At the GGA-PBEsol level, MgSrAu2Zn2 in P-3m1 shows a compression modulus of 66 GPa.
According to PET-OMat-S (machine-learned potential), LuOs2Al2B in P4/mmm has a compression modulus of 160 GPa.
At the PET-OMat-S (machine-learned potential) level, ScZrRuPt in F-43m shows a compression modulus of 154 GPa.
At the GGA-PBEsol level, ZrRu2In in Fm-3m shows a compression modulus of 196 GPa.
At the PET-OMAD-S (machine-learned potential) level, Cd2GeSiAs3P in P1 shows a compression modulus of 65 GPa.
According to optB88-vdW, BaMg5P4 in P-3m1 has a compression modulus of 58 GPa.
At the HSE06 hybrid DFT level, Ti2N2S in I4/mmm shows a compression modulus of 154 GPa.
According to rVV10, YBi3S4Se2 in Pm has a compression modulus of 36 GPa.
According to GGA-PBEsol, Ti5Ta in P-1 has a compression modulus of 125 GPa.
At the PET-OMAD-S (machine-learned potential) level, BaLaN4 in C2 shows a compression modulus of 58 GPa.
According to GGA-PBEsol, LaPtNi in Imma has a compression modulus of 141 GPa.
According to PET-MAD-S 1.6 (machine-learned potential), Ti3GaC2 in P6_3/mmc has a compression modulus of 156 GPa.
At the PET-OMat-S (machine-learned potential) level, ZnNb2B6 in P6/mmm shows a compression modulus of 234 GPa.
At the PBEsol+D3(BJ) level, KNa2As in Fm-3m shows a compression modulus of 26 GPa.
According to HSE06 hybrid DFT, NbVN2 in Pmm2 ((1+1) SL) has a compression modulus of 354 GPa.
At the PBEsol+D3(BJ)-ATM level, AlGaTe5 in I-4 shows a compression modulus of 32 GPa.